Crystal  Symmetry  Functional  Result
Al2PdY3  P4/mmm  DFT-r2SCAN  interband ε2 at 3 eV 13; interband ε2 at 5 eV 6.8
WYBa2O6  P42/m  r2SCAN+U  mean Bader effective charge QB of Ba 1.58 e; mean Bader effective charge QB of Y 2.20 e; mean Bader effective charge QB of W 2.87 e; mean Bader effective charge QB of O -1.37 e
ZnAgCl3  C2/c  r2SCAN+rVV10  principal EFG component Vzz at the Zn site -2.92 ×10²¹ V/m²; electric field gradient asymmetry η at the zinc nucleus 0.75; absolute value of eQV_zz/h at the zinc nucleus 8.60 MHz; frequency of the uppermost Zn NQR line 2.37 MHz
Ba3Te3O8Br2  Pnma  DFT-r2SCAN  minimum Te–O interatomic distance 1.84 Å; minimum Ba–O interatomic distance 2.67 Å; minimum Te–Br interatomic distance 3.32 Å; minimum Ba–Br interatomic distance 3.38 Å
SrCa2Te3  Immm  r2SCAN + SOC  r2SCAN band gap with spin-orbit coupling 1.71 eV
ordered Hf0.5Zr0.5Mn2  P63mc  DFT-r2SCAN  B0 88 GPa
SnCoEr  Pnma  DFT-r2SCAN  mean Bader effective charge QB of Er 1.50 e; mean Bader effective charge QB of Co -0.60 e; mean Bader effective charge QB of Sn -0.90 e
Ag3Ni2La4  P2/m  DFT-r2SCAN  stiffness matrix element C44 19.8 GPa; stiffness matrix element C55 17.1 GPa; stiffness matrix element C66 19.2 GPa; stiffness matrix element C15 1.5 GPa; stiffness matrix element C25 -1.0 GPa; stiffness matrix element C35 -1.8 GPa